First-principles data

1. a shorted capacitor of wurtzite Al0.67Sc0.33N (0001) between Ti-ended TiN(111) electrodes, 8 cation planes thick, ordered alloy with zigzag chains of the rarer cation, rock-salt TiN strained to fit the film, abrupt single-domain model, with W in place of the metal of the electrode's first plane at its top interface, polarized away from the top interface: PBEsol on r2SCAN+rVV10 geometries (remark: not checked against measurements; the electrode is strained by up to 5.6%; an electrode reconstructed) shift in the top-interface electron SBH from the unmodified interface's -0.02 eV
2. ferroelectric o-phase (Pca21) Hf₀.₅Zr₀.₅O₂ (111) layer between two grounded Ru (0001) contacts, 6-cation-plane ordered-alloy film, hcp Ru electrodes strained to the film's in-plane lattice, abrupt monodomain model, P referenced to cubic fluorite, top electrode's interfacial plane replaced by Nb, polarization directed away from the top interface: TASK on r2SCAN+rVV10 geometries (remark: not checked against measurements) shift in the top-interface electron SBH from the unmodified interface's -0.96 eV